Calculated properties

| Crystal | Space group | Method | Remark | Relative energy E_rel (reference: P-62m structure) [meV/atom] |
|---|---|---|---|---|
| Ca2 In1 | Cmc2_1 | optB88-vdW | doubtful: it includes the strain energy of another functional's geometry | 97.74 |